DFT results

hydroxylated rutile SnO2(110), with 4.7 terminal OH and 4.7 bridging OH per nm², after replacing 7.0 OH per nm² by Cl, removal of one surface atom as SnCl4(g), 1.29 nm² cell
functional: HSE06//r2SCAN+rVV10
remark: not checked against measurements; an upper bound; sensitive to the slab's thickness
removal energy (at the easiest site found, with any ligands taken from the surface): 4.37 eV

GaAs(110) slab, initially bare, with Cl surface coverage of 5.9 atoms per square nanometre, removal of one surface atom as AsCl3(g), surface area of 1.35 nm² per cell
functional: rev-vdW-DF2//r2SCAN+rVV10
remark: not checked against measurements; a rebuilt layer, which a real surface needn't reach; an upper bound
removal energy (at the easiest site found, with any ligands taken from the surface): 4.47 eV

initially bare TiN(100), after adsorbing 11.2 Cl per nm², removal of one surface atom as TiCl(g), 0.71 nm² cell
functional: rev-vdW-DF2//r2SCAN+rVV10
remark: not checked against measurements; a rebuilt layer, which a real surface needn't reach; an upper bound
removal energy (at the easiest site found, with any ligands taken from the surface): 7.03 eV

rearranged form of amorphous SiO2 with OH, after adsorbing 1.4 HF per nm², removal of one surface atom as H2O(g), 1.45 nm² cell
functional: RPBE//r2SCAN+rVV10
remark: not checked against measurements; a rebuilt layer, which a real surface needn't reach; an upper bound; one patch of a glass that a learned potential made
removal energy (at the easiest site found, with any ligands taken from the surface): 0.42 eV

initially bare NiAl(110), after adsorbing 4.3 O per nm², removal of one surface atom as NiO(g), 0.92 nm² cell
functional: rev-vdW-DF2//r2SCAN+rVV10
remark: not checked against measurements; an upper bound
removal energy (at the easiest site found, with any ligands taken from the surface): 7.67 eV

otherwise bare anatase TiO2(101) slab carrying 7.8 adsorbed HCl per nm², removal of one surface atom as TiCl4(g), surface area of 1.16 nm² per cell
functional: rev-vdW-DF2//r2SCAN+rVV10
remark: not checked against measurements; an upper bound
removal energy (at the easiest site found, with any ligands taken from the surface): 1.51 eV

initially bare Pt(111), after adsorbing 5.0 Cl per nm², removal of one surface atom as PtCl4(g), 0.80 nm² cell
functional: RPBE//r2SCAN+rVV10
remark: not checked against measurements; an upper bound; r2SCAN+rVV10's magnetism here may be an artefact
removal energy (at the easiest site found, with any ligands taken from the surface): 3.45 eV

initially unpassivated, dimerized silicon (100) in the buckled p(2×2) structure, after adsorbing 6.8 chlorine atoms per nm², removal of one surface atom as SiCl4(g), surface area of 1.18 nm² per cell
functional: RPBE//r2SCAN+rVV10
remark: not checked against measurements; an upper bound
removal energy (at the easiest site found, with any ligands taken from the surface): 4.31 eV